Calculated properties

| crystal | system | method | remark | free-surface segregation energy from a substitutional site in bulk Mo (negative if bound) (solute at its most stable site on either fracture surface) [eV] |
|---|---|---|---|---|
| Cr at the Σ7 (321)[1̄11] STGB of bcc Mo | one solute atom per 0.93 nm² | r²SCAN | not checked against measurements | -0.58 |